Calculated properties

* AlF3 adsorbed on Al-terminated Al3Ta(110) precovered with 8.6 C per nm², 1.4 nm² cell: RPBE//rev-vdW-DF2 (remark: the same calculation in rev-vdW-DF2 missed its lab check on clean surfaces; the surface itself rearranges; the layer rearranges into a lower form than its reference; the layer has a lower arrangement that the search missed; may include a further rebuilding of the surface) chemisorption or physisorption energy (negative if bound) -2.28 eV
* SiCl4 adsorbed on Ni-terminated δ-Ni2Si(100) (axes b < a < c) precovered with 22.9 Ni per nm², 1.05 nm² cell: r2SCAN+rVV10//rev-vdW-DF2 (remark: the same calculation in rev-vdW-DF2 missed its lab check on clean surfaces; may include the slab's own magnetism) chemisorption or physisorption energy (negative if bound) -1.08 eV, weakening of adsorption relative to the clean surface (positive if weaker) 0.06 eV
* Rh(acac)(CO)₂ adsorbed on Rh(211) precovered with 5.6 Al per nm², 1.78 nm² cell, acac: acetylacetonate: r2SCAN+rVV10//rev-vdW-DF2 (remark: the same calculation in rev-vdW-DF2 missed its lab check on clean surfaces; it may split as it lands; the slab's lower magnetic state isn't used) chemisorption or physisorption energy (negative if bound) -6.14 eV
* chlorine atom adsorbed on Co/Si-terminated CoSi (100) at a N(CH₃)₂ precoverage of 3.4 per nm², 1.17 nm² cell: optB88-vdW//rev-vdW-DF2 (remark: the same calculation in rev-vdW-DF2 missed its lab check on clean surfaces) chemisorption or physisorption energy (negative if bound) -3.62 eV, weakening of adsorption relative to the clean surface (positive if weaker) -0.21 eV
* adsorbed Al(CH₃)₂I on the Al-terminated ZrAl₃(110) slab in the D0₂₃ structure: r2SCAN+rVV10//rev-vdW-DF2 (remark: the same calculation in rev-vdW-DF2 missed its lab check; some starts fell apart, so it may be short-lived) chemisorption or physisorption energy (negative if bound) -1.61 eV, formation energy referenced to solid Al and gas-phase CH₄, HI and H₂ -1.27 eV
* XeF₂ + clean bixbyite Y₂O₃(111) system, coverage 0.52 per nm², intact: r2SCAN+rVV10 (remark: not checked against measurements; at best metastable, as a reacted form is lower in r2SCAN+rVV10) E_slab+ads − E_slab − E_ads,free -0.52 eV
* SiMe2(NMe2)2 adsorbed on α-cristobalite SiO2(101) with 4.9 F per nm², coverage 0.61 per nm², intact: ωB97M-V//r2SCAN+rVV10 (remark: not checked against measurements) E_slab+ads − E_slab − E_ads,free -0.67 eV
* atomic N adsorbed on bare tetragonal SrTiO3(001), TiO2-ended, coverage 0.83 per nm²: ωB97M-V//r2SCAN+rVV10 (remark: not checked against measurements; the real surface's reconstruction is left out; a bond of the surface opens) E_slab+ads − E_slab − E_ads,free -2.27 eV, E_ads (vs. ½ N₂) 2.74 eV
* TiBr4 adsorbed on Al-terminated γ-TiAl(110) precovered with 17.5 Al per nm², 1.37 nm² cell: RPBE//rev-vdW-DF2 (remark: the same calculation in rev-vdW-DF2 missed its lab check on clean surfaces) chemisorption or physisorption energy (negative if bound) -0.38 eV, weakening of adsorption relative to the clean surface (positive if weaker) 0.80 eV
* pyridine adsorbed on Si(111), with one F on each top Si atom, coverage 0.87 per nm², intact: rev-vdW-DF2//r2SCAN+rVV10 (remark: not checked against measurements; an idealized termination) E_slab+ads − E_slab − E_ads,free -0.39 eV
* Pt(MeCp)Me3 adsorbed on bare GaAs(110), coverage 0.74 per nm², intact: rev-vdW-DF2//r2SCAN+rVV10 (remark: the same calculation in r2SCAN+rVV10 missed its lab check; partly dissociated, with a bond stretched by over 18%) E_slab+ads − E_slab − E_ads,free -0.80 eV
* C₂H₆ adsorbed on the clean Cu(100) surface, coverage 0.99 per nm², intact: r2SCAN+rVV10 (remark: this method missed its lab check) E_slab+ads − E_slab − E_ads,free -0.31 eV
* Si2H6 adsorbed on Si-terminated PtSi(011) (axes b < a < c) precovered with 15.8 Si per nm², 1.58 nm² cell: rev-vdW-DF2 (remark: this method missed its lab check on clean surfaces; the search may have missed a lower arrangement of the layer) chemisorption or physisorption energy (negative if bound) -0.42 eV, weakening of adsorption relative to the clean surface (positive if weaker) -0.07 eV
* SiH₃(NiPr₂) adsorbed on hydroxylated β-Ga₂O₃(010) with 5.8 terminal OH and 5.8 bridging OH per nm², coverage 0.73 per nm², intact: ωB97M-V//r2SCAN+rVV10 (remark: not checked against measurements) E_slab+ads − E_slab − E_ads,free -0.91 eV
* SiH3(NMe2) adsorbed on Ge(111), with one Cl on each top Ge atom, coverage 0.80 per nm², intact: r2SCAN+rVV10 (remark: not checked against measurements) E_slab+ads − E_slab − E_ads,free -0.37 eV
* SiH₂Cl₂ on InP(100) (2×2) with P dimers each bearing a single H, coverage 0.72 per nm², intact: ωB97M-V//r2SCAN+rVV10 (remark: not checked against measurements; at best metastable, as a reacted form is lower in r2SCAN+rVV10) E_slab+ads − E_slab − E_ads,free -0.61 eV
* SiH₃Cl on NiSi₂(111) with Si termination and an Ni precoverage of 15.6 per nm², 1.15 nm² cell: RPBE//rev-vdW-DF2 (remark: the same calculation in rev-vdW-DF2 missed its lab check on clean surfaces) chemisorption or physisorption energy (negative if bound) -0.89 eV
* NO adsorbed on C₂H₅-precovered Ru(0001) with 4.9 C₂H₅ per nm², 1.02 nm² cell: RPBE//rev-vdW-DF2 (remark: the same calculation in rev-vdW-DF2 missed its lab check on clean surfaces; the layer has a lower arrangement that the search missed; the search may have missed a lower arrangement of the layer) chemisorption or physisorption energy (negative if bound) -1.90 eV, weakening of adsorption relative to the clean surface (positive if weaker) 0.28 eV
* Zr(NEtMe)4 adsorbed on hydroxylated wurtzite ZnO(0001), with 5.6 bridging OH per nm², coverage 0.69 per nm², intact: r2SCAN+rVV10 (remark: not checked against measurements; partly dissociated, with a bond stretched by over 18%; the slab has an unscreened polarization field; a bond of the surface opens) E_slab+ads − E_slab − E_ads,free -2.82 eV
* SiH₃(NiPr₂) on Si₀.₅Ge₀.₅(100)-(2×1):Cl, one Cl on every dimer atom, coverage 0.82 per nm², intact: HSE06-D3//r2SCAN+rVV10 (remark: not checked against measurements; one random arrangement of the alloy; at best metastable, as a reacted form is lower in r2SCAN+rVV10) E_slab+ads − E_slab − E_ads,free -0.47 eV
* C₂H₆ adsorption on chlorinated monoclinic HfO₂(1̄11) bearing 2.3 μ1-Cl and 6.9 μ2-Cl per nm², coverage 0.76 per nm², intact: r2SCAN+rVV10 (remark: not checked against measurements) E_slab+ads − E_slab − E_ads,free -0.23 eV
* atomic Cl adsorbed on Si-terminated NbSi2(10-12) precovered with 13.7 O per nm², 1.53 nm² cell: r2SCAN+rVV10//rev-vdW-DF2 (remark: the same calculation in rev-vdW-DF2 missed its lab check on clean surfaces; the surface itself rearranges; the layer rearranges into a lower form than its reference; the layer has a lower arrangement that the search missed; may include a further rebuilding of the surface) chemisorption or physisorption energy (negative if bound) -4.49 eV
* O2 adsorbed on Al-terminated Ni2Al3(10-11): optB88-vdW//rev-vdW-DF2 (remark: the same calculation in rev-vdW-DF2 missed its lab check; some starts fell apart, so it may be short-lived) chemisorption or physisorption energy (negative if bound) -4.12 eV, ΔE_form (ref. H₂O(g) and H₂(g)) 0.65 eV
* SiH₂(CH₃)₂/W(110) adsorption system: rev-vdW-DF2 (remark: this method missed its lab check) chemisorption or physisorption energy (negative if bound) -2.31 eV, formation energy relative to CH₄(g), SiH₄(g) and H₂(g) -1.84 eV